Computed values

When Ta4FeSi (P4/mcc) is calculated with r2SCAN, the density is 13.99 g/cm³, the energy above competing phases is 43 meV/atom, the cohesive energy is 7.17 eV/atom and the states at Fermi level is 0.69 per eV per atom.

When RhNbF8 (P2221) is calculated with r2SCAN+rVV10, the density is 4.70 g/cm³, the energy above competing phases is 13 meV/atom and the cohesive energy is 4.71 eV/atom.

We ran r2SCAN on NiFeAcGe2 (I-4m2) and found that its density is 8.52 g/cm³, its energy above competing phases is 77 meV/atom, its cohesive energy is 4.62 eV/atom and its states at Fermi level is 0.80 per eV per atom.

When Fe5Te2I8 (Cm) is calculated with r2SCAN+U+rVV10, the density is 5.17 g/cm³ and the energy above competing phases is 112 meV/atom.

We ran r2SCAN on SnGeC (C2/m) and found that its density is 4.99 g/cm³, its energy above competing phases is 72 meV/atom, its cohesive energy is 4.85 eV/atom and its states at Fermi level is 0.03 per eV per atom.

We ran r2SCAN on Hg2SiSF6 (Fd-3m) and found that its density is 6.63 g/cm³, its energy above competing phases is 81 meV/atom and its cohesive energy is 3.58 eV/atom.

We ran r2SCAN on AlY3H4 (P4/mmm) and found that its density is 4.18 g/cm³, its energy above competing phases is -2 meV/atom, its cohesive energy is 3.88 eV/atom and its states at Fermi level is 0.24 per eV per atom.

We ran r2SCAN+U on V2IrO5 (Pm) and found that its density is 7.49 g/cm³, its energy above competing phases is 58 meV/atom and its states at Fermi level is 0.18 per eV per atom.

When Ag2LiCl3 (P-3m1) is calculated with r2SCAN, the density is 4.57 g/cm³, the energy above competing phases is 15 meV/atom and the cohesive energy is 2.96 eV/atom.

When AlNi2BiO6 (Pbcm) is calculated with r2SCAN+U+rVV10, the density is 7.37 g/cm³, the energy above competing phases is 89 meV/atom and the states at Fermi level is 0.39 per eV per atom.

When BaFe2O3(OH)2·9H2O (P-1) is calculated with r2SCAN+rVV10, the density is 2.53 g/cm³, the energy above competing phases is 35 meV/atom and the cohesive energy is 3.92 eV/atom.

When ScGe3As5 (P4/nmm) is calculated with r2SCAN+rVV10, the density is 5.84 g/cm³, the energy above competing phases is 148 meV/atom, the cohesive energy is 3.78 eV/atom and the states at Fermi level is 0.28 per eV per atom.

We ran r2SCAN+rVV10 on Ga3BiO6 (Pna2_1) and found that its density is 6.80 g/cm³, its energy above competing phases is 105 meV/atom and its cohesive energy is 4.73 eV/atom.

We ran r2SCAN on IrMn3C (Pm-3m) and found that its density is 10.22 g/cm³, its energy above competing phases is 133 meV/atom, its cohesive energy is 5.04 eV/atom and its states at Fermi level is 0.48 per eV per atom.

We ran r2SCAN on Mn3MoSm2Ge4 (P-4m2) and found that its density is 7.58 g/cm³, its energy above competing phases is 24 meV/atom and its states at Fermi level is 0.51 per eV per atom.

When CdMgSi (F-43m) is calculated with r2SCAN, the density is 4.29 g/cm³, the energy above competing phases is 73 meV/atom, the cohesive energy is 2.51 eV/atom and the states at Fermi level is 0.07 per eV per atom.